Calculated properties

* Ni2(SO4)3 (#148): r2SCAN+U Ni 3d PDOS per atom integrated over occupied states 8.1, VBM-referenced center of mass of the occupied Ni 3d partial DOS -2.76 eV, S 3p PDOS per atom integrated over occupied states 1.2, VBM-referenced center of mass of the occupied S 3p partial DOS -6.19 eV, O 2p PDOS per atom integrated over occupied states 4.8, VBM-referenced center of mass of the occupied O 2p partial DOS -3.08 eV
* YPdIn3 (#62): DFT-r2SCAN Y 4d PDOS per atom integrated over occupied states 2.0, occupied Y 4d band centre relative to EF -1.98 eV, Pd 4d PDOS per atom integrated over occupied states 9.3, occupied Pd 4d band centre relative to EF -3.52 eV, In 5s PDOS per atom integrated over occupied states 1.1, occupied In 5s band centre relative to EF -5.85 eV
* Mn3Fe2Ge3O12 (#230): r2SCAN+U Mn 3d PDOS per atom integrated over occupied states 5.1, VBM-referenced center of mass of the occupied Mn 3d partial DOS -2.01 eV, Fe 3d PDOS per atom integrated over occupied states 5.6, VBM-referenced center of mass of the occupied Fe 3d partial DOS -5.94 eV, Ge 4s PDOS per atom integrated over occupied states 0.5, VBM-referenced center of mass of the occupied Ge 4s partial DOS -7.68 eV
* NaYbGeO4 (Pnma): DFT-r2SCAN Yb 5d PDOS per atom integrated over occupied states 1.1, VBM-referenced center of mass of the occupied Yb 5d partial DOS -2.94 eV, Yb 4f PDOS per atom integrated over occupied states 13, VBM-referenced center of mass of the occupied Yb 4f partial DOS -1.34 eV, Ge 4s PDOS per atom integrated over occupied states 0.5, VBM-referenced center of mass of the occupied Ge 4s partial DOS -6.76 eV
* ordered LaIr2As1.5P0.5 (#115): DFT-r2SCAN La 5d PDOS per atom integrated over occupied states 2.3, occupied La 5d band centre relative to EF -3.06 eV, La 4f PDOS per atom integrated over occupied states 0.2, occupied La 4f band centre relative to EF -2.04 eV, Ir 5d PDOS per atom integrated over occupied states 7.9, occupied Ir 5d band centre relative to EF -3.33 eV
* La2Ni4Ga3Sn (#115): DFT-r2SCAN Sn 5p PDOS per atom integrated over occupied states 2.8, occupied Sn 5p band centre relative to EF -3.17 eV
* FeC3O3Se (#2): r2SCAN+rVV10 Fe 3d PDOS per atom integrated over occupied states 6.9, VBM-referenced center of mass of the occupied Fe 3d partial DOS -1.69 eV, C 2p PDOS per atom integrated over occupied states 2.2, VBM-referenced center of mass of the occupied C 2p partial DOS -5.77 eV, O 2p PDOS per atom integrated over occupied states 4.4, VBM-referenced center of mass of the occupied O 2p partial DOS -6.06 eV
* ScZr5 (Amm2): DFT-r2SCAN Sc 3d PDOS per atom integrated over occupied states 1.8, occupied Sc 3d band centre relative to EF -1.11 eV, Zr 4d PDOS per atom integrated over occupied states 3.1, occupied Zr 4d band centre relative to EF -1.38 eV
* Fr2NaFeF6 (Fm-3m): r2SCAN+U Fe 3d PDOS per atom integrated over occupied states 5.5, VBM-referenced center of mass of the occupied Fe 3d partial DOS -4.90 eV, F 2p PDOS per atom integrated over occupied states 5.8, VBM-referenced center of mass of the occupied F 2p partial DOS -1.61 eV
* Na2AgBi (Cmcm): r2SCAN+rVV10 Ag 4d PDOS per atom integrated over occupied states 9.9, VBM-referenced center of mass of the occupied Ag 4d partial DOS -4.30 eV, Bi 6s PDOS per atom integrated over occupied states 1.8, VBM-referenced center of mass of the occupied Bi 6s partial DOS -10.32 eV, Bi 6p PDOS per atom integrated over occupied states 4.4, VBM-referenced center of mass of the occupied Bi 6p partial DOS -1.44 eV
* Nb2MnRu (Fm-3m): DFT-r2SCAN Nb 4d PDOS per atom integrated over occupied states 4.2, occupied Nb 4d band centre relative to EF -2.98 eV, Mn 3d PDOS per atom integrated over occupied states 5.9, occupied Mn 3d band centre relative to EF -1.88 eV, Ru 4d PDOS per atom integrated over occupied states 7.2, occupied Ru 4d band centre relative to EF -3.55 eV
* MgNb3Fe8 (#160): DFT-r2SCAN Nb 4d PDOS per atom integrated over occupied states 4.4, occupied Nb 4d band centre relative to EF -2.43 eV, Fe 3d PDOS per atom integrated over occupied states 6.8, occupied Fe 3d band centre relative to EF -2.56 eV
* La4PtAg3 (#123): DFT-r2SCAN La 5d PDOS per atom integrated over occupied states 2.2, occupied La 5d band centre relative to EF -2.01 eV, La 4f PDOS per atom integrated over occupied states 0.2, occupied La 4f band centre relative to EF -1.82 eV, Pt 5d PDOS per atom integrated over occupied states 8.9, occupied Pt 5d band centre relative to EF -3.33 eV
* Au3In2Ga2 (#12): DFT-r2SCAN Ga 4s PDOS per atom integrated over occupied states 1.3, occupied Ga 4s band centre relative to EF -6.39 eV, Ga 4p PDOS per atom integrated over occupied states 2.1, occupied Ga 4p band centre relative to EF -3.79 eV
* C13H14N4O5 (#2): r2SCAN+rVV10 N 2p PDOS per atom integrated over occupied states 2.6, VBM-referenced center of mass of the occupied N 2p partial DOS -6.63 eV
* Y3Ru3InGa8 (Pm-3m): DFT-r2SCAN Y 4d PDOS per atom integrated over occupied states 2.3, occupied Y 4d band centre relative to EF -2.60 eV, Ru 4d PDOS per atom integrated over occupied states 7.4, occupied Ru 4d band centre relative to EF -2.03 eV, In 5s PDOS per atom integrated over occupied states 1.1, occupied In 5s band centre relative to EF -5.29 eV
* AgF2 (#140): DFT-r2SCAN Ag 4d PDOS per atom integrated over occupied states 9.4, VBM-referenced center of mass of the occupied Ag 4d partial DOS -2.34 eV, F 2p PDOS per atom integrated over occupied states 5.6, VBM-referenced center of mass of the occupied F 2p partial DOS -3.85 eV
* RbHgI3·H2O (Cc): r2SCAN+rVV10 Rb 4p PDOS per atom integrated over occupied states 6.0, VBM-referenced center of mass of the occupied Rb 4p partial DOS -9.64 eV, Hg 5d PDOS per atom integrated over occupied states 10, VBM-referenced center of mass of the occupied Hg 5d partial DOS -6.03 eV, O 2p PDOS per atom integrated over occupied states 5.0, VBM-referenced center of mass of the occupied O 2p partial DOS -4.71 eV
* Nd4Cu(TeO3)5Cl3 (#5): DFT-r2SCAN Nd 5d PDOS per atom integrated over occupied states 1.1, VBM-referenced center of mass of the occupied Nd 5d partial DOS -5.20 eV, Cu 3d PDOS per atom integrated over occupied states 9.8, VBM-referenced center of mass of the occupied Cu 3d partial DOS -0.55 eV, Te 5s PDOS per atom integrated over occupied states 1.3, VBM-referenced center of mass of the occupied Te 5s partial DOS -10.09 eV
* InAlSe3 (P61): r2SCAN+rVV10 In 5s PDOS per atom integrated over occupied states 1.0, VBM-referenced center of mass of the occupied In 5s partial DOS -5.42 eV, In 5p PDOS per atom integrated over occupied states 1.5, Al 3p PDOS per atom integrated over occupied states 1.7, Se 4p PDOS per atom integrated over occupied states 4.6, VBM-referenced center of mass of the occupied Se 4p partial DOS -2.04 eV
* La2NiCuC (#123): DFT-r2SCAN La 5d PDOS per atom integrated over occupied states 2.2, occupied La 5d band centre relative to EF -2.23 eV, La 4f PDOS per atom integrated over occupied states 0.2, occupied La 4f band centre relative to EF -1.95 eV, Ni 3d PDOS per atom integrated over occupied states 8.6, occupied Ni 3d band centre relative to EF -2.58 eV
* KAg2MoBr8 (#2): r2SCAN+U+rVV10 Br 4p PDOS per atom integrated over occupied states 5.4, occupied Br 4p band centre relative to EF -2.25 eV
* ZrRhSn (#189): DFT-r2SCAN Sn 5p PDOS per atom integrated over occupied states 2.9, occupied Sn 5p band centre relative to EF -3.54 eV
* CaAl2SiO6 (#9): DFT-r2SCAN Al 3p PDOS per atom integrated over occupied states 0.7, VBM-referenced center of mass of the occupied Al 3p partial DOS -3.42 eV, Si 3p PDOS per atom integrated over occupied states 0.9, VBM-referenced center of mass of the occupied Si 3p partial DOS -5.21 eV, O 2p PDOS per atom integrated over occupied states 5.2, VBM-referenced center of mass of the occupied O 2p partial DOS -2.57 eV